crystal & space group & case & functional & remark & result \\
\hline
Ti & - & (0001) film, about 12 Å thick, with Cu for the outermost Ti & r2SCAN & doubtful & density of states within about 0.2 eV of the Fermi level 0.540 states/eV per atom \\
ordered PdGe$_{0.5}$Si$_{0.5}$(100) & Pmn2$_1$ & 3.5 Å film & r2SCAN & - & density of states within about 0.2 eV of the Fermi level 0.399 states/eV per atom \\
N$_3$Nb$_2$RuW(100) & Imm2 & 8.4 Å film & PBEsol & - & density of states within about 0.2 eV of the Fermi level 0.488 states/eV per atom \\
MnNiP(010) & Pnma & 3.4 Å film & LDA & - & density of states within about 0.2 eV of the Fermi level 0.951 states/eV per atom; spin polarisation near the Fermi level -41.92 %; largest spin moment on one atom 2.680 μB \\
rutile O$_2$V(100) & P4$_2$/mnm & 4.5 Å film & PBEsol & - & density of states within about 0.2 eV of the Fermi level 0.392 states/eV per atom; spin polarisation near the Fermi level 97.47 %; largest spin moment on one atom 0.764 μB \\
WTiN2 & P-3m1 & - & RPBE & - & density of states within about 0.2 eV of the Fermi level 0.224 states/eV per atom; mean Fermi velocity 4.091 10⁵ m/s \\
C54 Si$_2$Ti(100) & - & 4.8 Å film & PBE & - & density of states within about 0.2 eV of the Fermi level 0.620 states/eV per atom \\
Al$_3$Co$_3$Ti$_2$(11$\bar{2}$0) & R3m & 6.9 Å film & PBEsol & - & density of states within about 0.2 eV of the Fermi level 0.965 states/eV per atom; spin polarisation near the Fermi level -31.42 %; largest spin moment on one atom 1.805 μB \\
1T-CrTe$_2$ & P$\bar{3}$m1 & two-dimensional structure, 3 layers & rev-vdW-DF2 & - & density of states within about 0.2 eV of the Fermi level 0.556 states/eV per atom; spin polarisation near the Fermi level 55.09 %; largest spin moment on one atom 2.686 μB \\
TiCoNiAl & P4mm & (110) surface, 4.1 Å film & r2SCAN & - & density of states within about 0.2 eV of the Fermi level 0.722 states/eV per atom \\
SSc & - & slab model of the (110) surface, about 11 Å thick, with La for the outermost Sc & PBE & - & density of states within about 0.2 eV of the Fermi level 0.573 states/eV per atom \\
CoSi$_2$ & - & slab model of the (111) surface, about 12 Å thick, with Ti for the outermost Si & PBE & doubtful & density of states within about 0.2 eV of the Fermi level 0.791 states/eV per atom \\
FeMnNiPd & P4mm & - & optB88-vdW & - & density of states within about 0.2 eV of the Fermi level 0.716 states/eV per atom; mean Fermi velocity 3.510 10⁵ m/s; spin polarisation near the Fermi level -53.55 %; largest spin moment on one atom 3.555 μB \\
Br$_2$GaNiS$_2$ & Pmm2 & two-dimensional structure, 2 layers & LDA & - & density of states within about 0.2 eV of the Fermi level 0.478 states/eV per atom; largest spin moment on one atom 0.000 μB \\
AgAl(11$\bar{2}$0) & P$\bar{6}$m2 & 4.4 Å film & PBE & doubtful & density of states within about 0.2 eV of the Fermi level 0.523 states/eV per atom \\
Ru$_2$Ti(001) & I4$_1$/amd & 17.6 Å film & PBE & - & density of states within about 0.2 eV of the Fermi level 1.228 states/eV per atom \\
CoPtSi2 & P21 & (001) surface, 14.1 Å film & PBEsol & - & density of states within about 0.2 eV of the Fermi level 0.340 states/eV per atom \\
Ge$_2$Pt(001) & Pnnm & 5.8 Å film & r2SCAN & doubtful & density of states within about 0.2 eV of the Fermi level 0.440 states/eV per atom \\
ordered Ca$_{0.75}$Sr$_{0.25}$(111) & Pm$\bar{3}$m & 12.9 Å film & r2SCAN & doubtful & density of states within about 0.2 eV of the Fermi level 1.342 states/eV per atom \\
MnP-type CoP(100) & - & 5.0 Å film & PBEsol & - & density of states within about 0.2 eV of the Fermi level 0.912 states/eV per atom \\
Au2PbP2 & Cmcm & (110) surface, 9.5 Å film & PBE & - & density of states within about 0.2 eV of the Fermi level 0.343 states/eV per atom \\
CTa & - & slab model of the (110) surface, about 8 Å thick, with Zr for the outermost Ta & PBEsol & - & density of states within about 0.2 eV of the Fermi level 0.248 states/eV per atom \\
ordered Hf$_{0.5}$Ti$_{0.5}$GeSi(100) & C2 & 4.3 Å film & PBE & - & density of states within about 0.2 eV of the Fermi level 0.622 states/eV per atom \\
TiAl4 & C2/m & - & PBE & - & density of states within about 0.2 eV of the Fermi level 0.499 states/eV per atom \\